compound	symmetry	case	functional	result
SrPt₄ZnSb	P1̄	Ptᵢ[0], 42 atoms/cell	r²SCAN	near-Fermi-level density of states (DOS, window half-width ≈ 0.4 eV) 0.303 states/eV per atom
InGaBi₂	I4̄2d	-	BEEF-vdW	theoretical band gap 0.00 eV